Simulation summary

1. tetragonal SrNi₂Si₂ [No. 139], neutral Si-on-Ni antisite (SiNi), 25-atom cell, from the pure elements: SevenNet-0 (machine-learned potential) E_f 0.44 eV
2. monoclinic Mg₂ZrTiN₄ [No. 10], neutral N vacancy (VN) (next to 3 Mg, 1 Ti and 2 Zr), 48-atom cell, from the pure elements: DFT (r2SCAN) E_f 3.46 eV
3. tetragonal CrFe₂Ni₉ [No. 123], neutral Ni vacancy (VNi) (site 3 of 4), 48-atom cell, from the pure elements: DFT-PBEsol E_f 1.91 eV
4. tetragonal La₈Ge₅As [No. 82], neutral As-on-Ge antisite (AsGe) (site 1 of 2), 28-atom cell, from the pure elements: hybrid DFT (HSE06) (remark: doubtful: it includes the strain energy of another functional's geometry) E_f -1.29 eV
5. monoclinic Mo₄SSeTe₆ [No. 8], neutral Te vacancy (VTe) (site 5 of 6), 24-atom cell, from the pure elements: PET-OMat-S (machine-learned potential) (remark: doubtful: it includes the strain energy of another functional's geometry) E_f 2.50 eV
6. tetragonal Ge₃Si₅ [No. 115], neutral Si vacancy (VSi) (next to 4 Si), 32-atom cell, Ge-rich: MACE-MPA-0 (machine-learned potential) E_f 2.70 eV
7. TaSi2C3 [I-4m2], neutral Si vacancy, 30-atom cell, from the pure elements: PET-OMat-S (machine-learned potential) E_f 3.76 eV
8. tetragonal Sr₂In [No. 139], neutral In-on-Sr antisite (InSr), 27-atom cell, In-rich: DFT-PBEsol E_f -0.10 eV
9. tetragonal Ir₃Co₅ [No. 139], neutral Co-on-Ir antisite (CoIr) (next to 8 Co and 4 Ir), 32-atom cell, Ir-rich: DFT-PBEsol E_f -0.04 eV
10. cubic FeCo₈S₈ [No. 225], neutral Co-on-S antisite (CoS) (5-fold site), 34-atom cell, from the pure elements: DFT-PBEsol E_f 5.21 eV
11. PtAs [P-3m1], neutral As vacancy, 36-atom cell, As-rich: SevenNet-0 (machine-learned potential) E_f 1.30 eV
12. tetragonal SrLaAs₂O₈ [No. 82], neutral Sr self-interstitial (Srᵢ), 24-atom cell, from the pure elements: r2SCAN+D4 E_f -5.15 eV
13. monoclinic Mg₃In₂SnO₈ [No. 8], neutral O vacancy (VO) (site 5 of 8), 28-atom cell, from the pure elements: DFT (r2SCAN) E_f 4.79 eV
14. monoclinic Pt₅PdGe₂Si [No. 8], neutral Pt-on-Ge antisite (PtGe), 27-atom cell, from the pure elements: DFT (r2SCAN) E_f 1.86 eV
15. trigonal Sr₂OsO₆ [No. 147], neutral O self-interstitial (Oᵢ), 27-atom cell, from the pure elements: hybrid DFT (HSE06) (remark: doubtful: it includes the strain energy of another functional's geometry) E_f 1.43 eV
16. cubic MgScNi₄ [No. 216], neutral Mg-on-Ni antisite (MgNi), 24-atom cell, from the pure elements: revTPSS (remark: doubtful: it includes the strain energy of another functional's geometry) E_f 1.15 eV
17. hexagonal scandium monoselenide [No. 194], neutral Se vacancy (VSe), 36-atom cell, Sc-rich: DFT (LDA) (remark: doubtful: it includes the strain energy of another functional's geometry) E_f 1.26 eV
18. rhombohedral Ba₂AgCu [No. 160], neutral Ba vacancy (VBa) (site 1 of 2), 28-atom cell, from the pure elements: PET-OMAD-S (machine-learned potential) E_f 1.35 eV
19. triclinic Hf₂Ti₂N₃ [No. 2], neutral Ti self-interstitial (Tiᵢ), 35-atom cell, from the pure elements: r2SCAN+SOC (remark: doubtful: it includes the strain energy of another functional's geometry) E_f 6.14 eV
20. Ba4SrGaAl5 [P-6m2], neutral Al vacancy (3-fold site), 33-atom cell, from the pure elements: PET-OMat-S (machine-learned potential) E_f 1.16 eV
21. monoclinic CaSb₃ [No. 12], neutral interstitial O atom (Oᵢ), 32-atom cell, Sb-rich: MACE-MPA-0 (machine-learned potential) E_f -2.56 eV
22. tetragonal Ti₃TaRu₂ [No. 123], neutral Ru-on-Ti antisite (RuTi) (8-fold site), 24-atom cell, from the pure elements: DFT-PBEsol E_f 2.78 eV
23. tetragonal Y₂TaPd₉ [No. 123], neutral Y-on-Pd antisite (YPd) (site 4 of 4), 24-atom cell, from the pure elements: r2SCAN+rVV10+SOC (remark: doubtful: it includes the strain energy of another functional's geometry) E_f 2.00 eV
24. tetragonal KLaFe₂O₆ [No. 123], neutral La-on-K antisite (LaK), 40-atom cell, from the pure elements: WC (remark: doubtful: it includes the strain energy of another functional's geometry) E_f -6.32 eV